Simulation summary

| compound | case | method | remark | thermodynamic threshold energy at 0 K [eV] |
|---|---|---|---|---|
| gas-phase dissociative ionization e⁻ + CuCp(thf) → CuCp + THF⁺ + 2 e⁻ | thf: tetrahydrofuran | B2GP-PLYP-D3(BJ)//ωB97X-D3(BJ) | not checked against measurements | 10.50 |